Calculated properties

r2SCAN predicts that CaCrTeO6 (space group P-31c) has a total magnetic moment per atom of 0.00 Bohr magnetons per atom.
r2SCAN gives tetragonal CsTa8Ga2Sb4 (space group P4/mmm) (remark: the magnetic order is undecided) a total magnetic moment per atom of 0.08 Bohr magnetons per atom.
r²SCAN+U+rVV10 predicts that rhombohedral Co3(HPO3)2(OH)2 (space group R-3m) (remark: the magnetic order is undecided) has a total magnetic moment per atom of 0.53 Bohr magnetons per atom.
HSE06 gives orthorhombic LaMnO3 a total magnetic moment per atom of 0.00 Bohr magnetons per atom.